Crystal; Space group; System; Theory; Result
Pb₂HfTiO₆ (lead hafnium titanium oxide); P4/mmm; at p = 20 GPa; DFT-PBEsol; "lattice constant a 3.919 Å; lattice constant c 7.761 Å; density 10.26 g/cm³; mean distance to the nearest neighbour 2.078 Å; shortest distance from Pb to its first shell of neighbours 2.701 Å; longest distance from Pb to its first shell of neighbours 2.815 Å"
HfSn₃O₈ (hafnium tin oxide); Cmmm; -; DFT-r2SCAN; "lattice constant a 7.242 Å; lattice constant b 10.14 Å; lattice constant c 3.548 Å; density 8.447 g/cm³; mean distance to the nearest neighbour 2.182 Å; shortest distance from Hf to its first shell of neighbours 2.177 Å"
La-In-Bi compound LaInBi; I4₁md; -; DFT-PBE; "lattice constant a 4.428 Å; lattice constant c 20.40 Å; density 7.685 g/cm³; mean distance to the nearest neighbour 3.142 Å"
Ge₂N₈Si₃Sn; C2; -; DFT-PBEsol; "lattice constant a 9.480 Å; lattice constant b 6.801 Å; lattice constant c 6.641 Å; density 4.961 g/cm³; mean distance to the nearest neighbour 1.772 Å; β of the conventional cell 134.0 °"